With LAK on r2SCAN geometries, we obtain for an O atom (bonded to 2 In and 2 Zn; 3.44 Å from the defect) at interstitial H (charge -1; as a hydroxyl; nearest metals Zn at 2.4 Å, Zn at 2.6 Å, In at 2.8 Å, In at 2.8 Å and In at 2.9 Å) in amorphous InGaZnO4 (remark: such values missed their lab check; a learned potential made the glass; it may ionize in a larger cell; metals trap two of the electrons, and in HSE06 such forms are almost never as stable as charge +1) a ¹⁷O C_Q of -1.96 MHz.